compound  case  functional  remark  electron affinity [eV]
PbCdBr4  ultrathin sheet, in-plane strain: +1%, biaxial  PBEsol  -  3.77
W2MoS3Se3  sheet, +2.4% uniaxial strain in its plane, at right angles to a shortest lattice vector, other dimensions held  PBE  doubtful  3.75
chromium(III) oxychloride  ultrathin sheet  PBEsol  -  4.88
PtPdSe2S2  ultrathin sheet  PW91  doubtful  4.51
platinum diselenide  ultrathin sheet  PBEsol  -  4.35
SnSSe  ultrathin sheet, in-plane strain: +4.8%, biaxial  HSE06@PBE  doubtful  5.02
WV2MoO10  ultrathin sheet, in-plane strain: +1%, biaxial  PBE  -  5.44
PtSSe  ultrathin sheet  rSCAN  doubtful  4.96
WSSe  ultrathin sheet  r2SCAN  doubtful  4.18
PbSnCl4  ultrathin sheet, ε = +4% along the shortest lattice translation, zero transverse strain  r2SCAN  -  4.30
NbS2I2  ultrathin sheet  rSCAN  -  4.10
Ga8Te2Se5S  ultrathin sheet  HSE06@PBE  doubtful  3.49
WMoO6  ultrathin sheet  rev-vdW-DF2  doubtful  7.24
Ge2SSe  ultrathin sheet  PBEsol  -  3.38
ZrPtS2Se2  ultrathin sheet, ε = +4.5% along the shortest lattice translation, zero transverse strain  PBEsol  doubtful  5.25
Mn2AsPS6  ultrathin sheet, in-plane strain: +6%, biaxial  SCAN  doubtful  5.99
HfSeO  ultrathin sheet  HSE06@PBE  doubtful  1.96
TaNbSe2S2I4  sheet, +3% uniaxial strain in its plane, at right angles to a shortest lattice vector, other dimensions held  LDA  -  3.98
In2SeS  sheet, -2% biaxial strain in its plane  LAK  doubtful  4.13
InS  sheet, on the lattice of InSe  HSE06@PBE  -  4.64
lead chloride  ultrathin sheet  LDA  -  4.54
TiPt2S2Se4  ultrathin sheet, uniaxial ε = +1% along the shortest lattice translation  PBEsol  doubtful  4.94
BiSbSTe2  ultrathin sheet  r2SCAN  doubtful  4.72
HfPt3Se8  sheet  PBE  -  4.68